Calculated properties

At the HSE06 hybrid DFT level, the (001) surface of LaFeSi$_2$ [Cmcm] (6.0 Å film) (remark: doubtful) shows a work function of 3.39 eV. According to LAK, TiCo$_2$Pt [P4/mmm] (remark: doubtful: a missing or small moment may come from starting with too little spin, or none) has a density of states within about 0.4 eV of the Fermi level of 0.670 states/eV per atom. According to SCAN+rVV10, HfIrGa5 [P4/mmm] has a density of states within about 0.4 eV of the Fermi level of 0.344 states/eV per atom. At the DD-r²SCANH level, a neutral Fr vacancy (8-fold site) in Fr2AsP2 [Fmmm] (30-atom cell) shows a theoretical widest gap near the Fermi level of 1.080 eV, a net spin moment of the cell of 1 μB and a largest spin moment on one atom of 0.068 μB. According to DFT (PBEsol), TaWSi$_2$C$_4$ [Cm] has a lattice constant a of 5.436 Å, a lattice constant b of 3.139 Å, a lattice constant c of 11.04 Å, a density of 8.271 g/cm³, a mean distance to the nearest neighbour of 1.939 Å and a mean distance from Ta to its 4 nearest neighbours of 2.053 Å. According to HSE06+D3(BJ), the neutral point defect Va$_{S}$ (site 8 of 10) in Hf$_2$Zr$_2$NbS$_{10}$ [P3m1] (45-atom cell, from the pure elements) (remark: doubtful: it includes the strain energy of another functional's geometry) has a formation energy of 4.36 eV. At the r²SCAN+SOC level, Ge substituting for Bi (next to 6 Hf) in Hf3TiBi2P2 [P3m1] (1 in 8) shows a density of states within about 0.4 eV of the Fermi level of 0.409 states/eV per atom. At the DFT (PBEsol) level, the neutral point defect H$_{i}$ in KAgRuF$_6$ [P312] (27-atom cell) shows a net spin moment of the cell of 5 μB and a largest spin moment on one atom of 1.138 μB.